Calculated properties

PBE+D3 run on Cs6O2ICl (P-6m2) (remark: doubtful: it includes the strain energy of another functional's geometry) finished: ΔH_mix relative to Cs3OI (P63/mmc) and Cs3OCl (P63/mmc) = 9.370 meV per atom